crystal; space group; case; method; remark; result
F-covered α-cristobalite SiO2(101) (4.9 F atoms/nm²); -; one impact of a neutral 50 eV Ar atom, incidence: normal, impact parameters: 0.67 Å (F, 0.9 Å above origin) and 1.21 Å (Si, 0.6 Å below origin), slab temperature: 0 K, depth origin: topmost host atom, positive downward; r2SCAN molecular dynamics; one trajectory, not a mean; "change in potential energy ΔU at t = 0.8 fs -0.01 eV; change in potential energy ΔU at t = 5 fs 0.13 eV; change in potential energy ΔU at t = 9.2 fs 1.74 eV; change in potential energy ΔU at t = 13.4 fs 10.41 eV; change in potential energy ΔU at t = 16.1 fs 16.09 eV; change in potential energy ΔU at t = 19.2 fs 16.41 eV"
amorphous oxide with a metal composition of In:Ga:Zn = 2:1:3; -; Zn atom (bonded to 4 O at 1.92 to 1.98 Å), pristine, quenched model 4; LAK on r2SCAN geometries; "such values missed their lab check; a learned potential made the glass"; electric quadrupole interaction constant C_Q(⁶⁷Zn) -19.0 MHz
electron-induced gas-phase heterolysis of P(CF3)2 to P(CF3)⁺ and CF3⁻ with rearrangement of the cation; -; -; CCSD(T)//ωB97X-D3(BJ); not checked against measurements; thermochemical onset at 0 K 9.28 eV
Ta2O5 with an amorphous structure; -; one Ne atom, energetically preferred site in one glass model, centered 2.82 Å from the nearest atom of the unperturbed network, closest approach Ne–O at 2.83 Å, guest at rest; r2SCAN+rVV10; a learned potential made the glass; "Ne Bader charge -0.02 e; largest shift in position of a host atom 0.05 angstrom; E_strain (glass) 0.00 eV"
the reaction SiH3Cl* → SiH3* + Cl* on Si-terminated TaSi2(10-12) precovered with 6.5 I per nm²; -; 1.53 nm² cell; harmonic transition-state theory on r2SCAN+rVV10//rev-vdW-DF2; "the same calculation in rev-vdW-DF2 missed its lab check on clean surfaces' barriers; the surface itself rearranges; an adsorbed state may be short-lived; the barrier may be far too high, as the path may not begin at the reactant's lowest pose; the search may have missed a lower arrangement of the layer"; "log10 of the forward rate constant in s⁻¹ at 200 °C -8.8; log10 of the forward rate constant in s⁻¹ at 300 °C -5.4; log10 of the forward rate constant in s⁻¹ at 400 °C -3.1"
MoC; P-6m2; Zn diffusion by exchange with a vacancy, Mo-site substitutional–vacancy pair, vacancy also on the Mo site; DFT-r2SCAN; -; "zinc Bader net charge in the minimum-energy state 0.52 e; μ(Zn) in the lowest-energy state 0 μB; relaxation volume in the lowest-energy state -4.0 Å^3; minimum Zn-C distance in the ground state 2.21 angstrom; minimum Zn-Mo distance in the ground state 2.78 angstrom"
rhombohedral BaTiO3; R3m; Er on Ba's site; DFT-HSE06; -; "d_min(Er–O), q = +1 2.24 angstrom; displacement of Er from the lattice site in charge state +1 0.52 angstrom; d_min(Er–O), q = 0 2.27 angstrom; displacement of Er from the lattice site in charge state 0 0.56 angstrom"
amorphous oxide with a metal composition of In:Ga:Zn = 1:3:6; -; "O atom (neighbours Zn at 1.92 Å (which has 4 O), Zn at 1.92 Å (4 O), Zn at 1.96 Å (4 O), In at 2.15 Å (6 O); 2.64 Å from the defect) at an O vacancy (charge +2; the missing O was bonded to 1 Ga and 2 Zn; nearest metals Zn at 2.3 Å, Zn at 2.4 Å, Ga at 2.5 Å, Zn at 2.9 Å and Ga at 3.0 Å)"; DFT-r2SCAN; "not checked against measurements; a learned potential made the glass; without the cell's charged background, about 0.2 eV higher per unit of positive charge; with the core hole its sign may differ"; "initial-state contribution to the O 1s binding energy shift from the average over O atoms in the defect-free film 0.25 eV; defect-induced initial-state shift in the O 1s binding energy of the same atom 0.62 eV"
reactant complex of the gas-phase ligand exchange SiH(N(CH3)2)3 + Al(CH3)3 → SiH(CH3)(N(CH3)2)2 + Al(N(CH3)2)(CH3)2; -; singlet state; PW6B95-D3(BJ)//ωB97X-D3(BJ); not checked against measurements; relative enthalpy ΔH at 298 K (isolated reactants taken as zero) -85.1 kJ mol⁻¹
hydroxylated wurtzite ZnO(0001) surface with 5.6 OH per nm² in bridge sites; -; "surface Zn atom (bonded to 3 O, and to O of the adsorbate; 1.4 Å below the adsorbate-free surface's top heavy atom) beside intact adsorbed iPrOH, 0.92 nm⁻² coverage"; r2SCAN ΔSCF on r2SCAN+rVV10 geometries; "the slab has an unscreened polarization field; the slab's own field lowers the top's lines by roughly 0.2 eV against the substrate's; its calibration, in a metal, may not carry over; at best metastable, as a reacted form is lower; a bond of the surface opens"; E_B(Zn 2p3/2) (adsorbate-free surface E_vac = 0, calibrated to one experimental line) 1024.20 eV
amorphous In-Zn oxide (In:Zn = 5:1); -; "O atom (neighbours Zn at 2.05 Å (which has 5 O), In at 2.14 Å (5 O), In at 2.17 Å (6 O), In at 2.17 Å (5 O); 3.39 Å from the defect) at an O vacancy (charge +2; the missing O was bonded to 3 In and 1 Zn; nearest metals Zn at 1.3 Å, In at 2.3 Å, In at 2.4 Å, In at 2.9 Å and Zn at 3.2 Å), 1 eV broadening, energy scale calibrated to ZnO's measured peak"; r2SCAN with half a core hole; "such values missed their lab check; a learned potential made the glass; includes a lasting rearrangement of the glass"; "O K-edge onset energy (σ = 0.25 Mb) 531.36 eV; O K-edge XAS intensity-weighted average energy (IWAE, 528–548 eV) 538.39 eV; energy of the 1st of 4 peaks in the oxygen K-edge X-ray absorption spectrum 533.0 eV; energy of the 2nd of 4 maxima in the oxygen K-edge X-ray absorption spectrum 535.4 eV; O K-edge absorption peak energy (3rd of 4 peaks) 536.9 eV; energy position of peak 4 of 4 in the O K-edge X-ray absorption near-edge structure 540.1 eV"
OsAl; Pm-3m; dissolved Ir, rich limits set by the pure elements or spontaneous vacancies, ignoring other compounds; optB86b-vdW on r2SCAN geometries; "the same calculation in r2SCAN missed its lab check; this route is in doubt"; "equilibrium activation energy for diffusion by the Os vacancy mechanism, relative to its most stable site (Os-rich limit) 4.18 eV; Q (V_Al mechanism, equilibrium, Os-rich, from the most stable site) 8.05 eV; Q (V_Os mechanism, equilibrium, Al-rich, from the most stable site) 3.45 eV; equilibrium activation energy for diffusion by the Al vacancy mechanism, relative to its most stable site (Al-rich limit) 10.26 eV"